DFT results

| crystal | space group | method | E_form [eV atom⁻¹] |
|---|---|---|---|
| rhombohedral Sn3NiAu3 | No. 148 | r2SCAN | 0.03 |